Calculated properties

Crystal, Symmetry, System, Theory, Remark, Result
pentatungsten trisilicide, I4/mcm, Si-rich by 0.2 at.%, PBEsol + dilute-defect thermodynamics, the same calculation in r2SCAN missed its lab check on diffusion in compounds; a lower path may exist, "effective activation energy at 300 °C of diffusion by the Si antisite-vacancy pair, formation plus migration (along c) 3.42 eV; effective activation energy at 300 °C of diffusion by the W antisite-vacancy pair, formation plus migration (along c) 7.44 eV; effective activation energy at 300 °C of diffusion by the W interstitial, formation plus migration (along c) 8.02 eV"
TiSi, Pnma, 0.2 at.% excess Ti, RPBE + dilute-defect thermodynamics, the same calculation in r2SCAN missed its lab check on diffusion in compounds; a lower path may exist, "effective activation energy at 300 °C of diffusion by the Si antisite-vacancy pair, formation plus migration (along c) 12.24 eV; effective activation energy at 300 °C of diffusion by the Ti antisite-vacancy pair, formation plus migration (along c) 2.74 eV"
ZrSi2, Cmcm, 0.2 at.% excess Si, PBEsol + dilute-defect thermodynamics, the same calculation in r2SCAN missed its lab check on diffusion in compounds; a lower path may exist, "effective activation energy at 300 °C of diffusion by the Si antisite-vacancy pair, formation plus migration (along b) 5.34 eV; effective activation energy at 300 °C of diffusion by the Zr antisite-vacancy pair, formation plus migration (along b) 9.13 eV; effective activation energy at 300 °C of diffusion by the Zr interstitial, formation plus migration (along b) 11.44 eV"
ScSi, Cmcm, 0.2 at.% excess Sc, PBEsol + dilute-defect thermodynamics, the same calculation in r2SCAN missed its lab check on diffusion in compounds; a lower path may exist, "effective activation energy at 300 °C of diffusion by the Si antisite-vacancy pair, formation plus migration (along c) 11.62 eV"
ditantalum silicide, I4/mcm, Ta-rich by 0.2 at.%, r2SCAN + dilute-defect thermodynamics, this method missed its lab check on diffusion in compounds; a lower path may exist, "effective activation energy at 300 °C of diffusion by the Si antisite-vacancy pair, formation plus migration (along c) 12.34 eV"
rhodium monosilicide, P213, Si-rich by 0.2 at.%, r2SCAN + dilute-defect thermodynamics, this method missed its lab check on diffusion in compounds; a lower path may exist, "effective activation energy at 300 °C of diffusion by the Si antisite-vacancy pair, formation plus migration 4.33 eV; effective activation energy at 300 °C of diffusion by the divacancy, formation plus migration 3.42 eV"
calcium monosilicide, Cmcm, Si-rich by 0.2 at.%, r2SCAN + dilute-defect thermodynamics, this method missed its lab check on diffusion in compounds; a lower path may exist; uses lower magnetic states in which it wasn't relaxed, "effective activation energy at 300 °C of diffusion by the Si antisite-vacancy pair, formation plus migration (along c) 0.85 eV; effective activation energy at 300 °C of diffusion by the Si interstitial, formation plus migration (along c) 1.78 eV"
pentatitanium trisilicide, P63/mcm, Si-rich by 0.2 at.%, PBEsol + dilute-defect thermodynamics, the same calculation in r2SCAN missed its lab check on diffusion in compounds; a lower path may exist, "effective activation energy at 300 °C of diffusion by the Si antisite-vacancy pair, formation plus migration (along c) 4.63 eV"